Calculated properties

Q: What does PBEsol give for NbTa₂CN₂ in #187?
A: The volume is 10.8 Å³ per atom.

Q: What does r2SCANh give for ordered GaP₀.₂₅As₀.₅Sb₀.₂₅ in #38 (with the lattice vectors of In₄PAs₂Sb) (remark: doubtful: the step to a band edge, which was taken from another method's bands, may not hold here)?
A: The theoretical band gap is 0.36 eV.